DFT results

With RPBE, we obtain for S substituting for Cu at the (211) twin boundary in θ-CuAl2 (one solute atom per 0.74 nm²) (remark: not checked against measurements; the solute relaxes over 1 Å off that site) an energy change on moving the solute from a substitutional site in bulk CuAl2 to the most stable segregation site of -0.46 eV.